Bi3S3Te2 (I4/mmm, #139); HSE06+D3(BJ); D(E) averaged from about 0.4 eV below to about 0.4 eV above EF 0.397 states/eV per atom
Sr2Ni2Ru2Si3Ge (C2, #5); rSCAN; D(E) averaged from about 0.4 eV below to about 0.4 eV above EF 0.395 states/eV per atom